Simulation summary

## Ca2ZnGe2O7 in P-421m
r²SCAN results
energy above hull: 29 meV/atom
cohesive energy: 5.13 eV/atom
density: 4.10 g/cm³

## Sc1.25Zr3.75Sn3 in P63/mcm, random alloy
r²SCAN results
mixing energy: 9.1 meV/atom
interaction parameter: 0.077 eV per shared site
density: 6.85 g/cm³
volume above Vegard's law: -0.3 %